HSE06 hybrid DFT run on HfO2 (space group Pca21, #29), Va_Hf, spin state with total moment 0 μB for defect charge -2 and 1 μB for defect charge -3, metastable form of the defect at charge -2 (remark: a lower electronic state was found; one charge is never the lowest (negative U); one vibration describes it poorly; such values missed their lab check) finished: SHR in charge state -2, from the geometry of charge state -3 = 59, accepting-mode phonon energy ħΩ for charge state -2, along the -2/-3 configuration coordinate = 35 meV, SHR in charge state -3, from the geometry of charge state -2 = 190, accepting-mode phonon energy ħΩ for charge state -3, along the -2/-3 configuration coordinate = 24 meV
DD-r2SCAN run on quartz (SiO2) (space group P3221, #154), Na_i, spin state with total moment 0 μB for defect charge +1 and 1 μB for defect charge 0 (remark: one charge is never the lowest (negative U); one vibration describes it poorly; such values missed their lab check) finished: SHR in charge state +1, from the geometry of charge state 0 = 130, accepting-mode phonon energy ħΩ for charge state +1, along the +1/0 configuration coordinate = 25 meV, accepting-mode phonon energy ħΩ for charge state 0, along the +1/0 configuration coordinate = 29 meV, PL FWHM (0 K, hole capture, initial charge 0) = 0.73 eV
DD-r2SCAN run on beta-Si3N4 (space group P63/m, #176), Rh_Si, spin state with total moment 1 μB for defect charge -2 and 0 μB for defect charge -3, metastable form of the defect at charge -2 (remark: one charge is never the lowest (negative U); the spin is unsure; a lower electronic state was found; one vibration describes it poorly; such values missed their lab check) finished: SHR in charge state -2, from the geometry of charge state -3 = 53, accepting-mode phonon energy ħΩ for charge state -2, along the -2/-3 configuration coordinate = 33 meV, SHR in charge state -3, from the geometry of charge state -2 = 27, accepting-mode phonon energy ħΩ for charge state -3, along the -2/-3 configuration coordinate = 41 meV
r2SCAN meta-GGA run on diamond cubic Si (space group Fd-3m), interstitial Be, net spin 0 μB at charge +2 and 1 μB at charge +1 (remark: one vibration describes it poorly; such values missed their lab check) finished: SHR in charge state +2, from the geometry of charge state +1 = 3.8, accepting-mode phonon energy ħΩ for charge state +2, along the +2/+1 configuration coordinate = 28 meV, SHR in charge state +1, from the geometry of charge state +2 = 0.30, accepting-mode phonon energy ħΩ for charge state +1, along the +2/+1 configuration coordinate = 19 meV